Simulation summary

At the PET-OMat-S (machine-learned potential) level, a sheet of TiSnS3Se (+2% biaxial strain in its plane) shows an energy relative to the unstrained cell of 6.611 meV/atom and a mean in-plane stress, positive in tension of 1.317 N/m.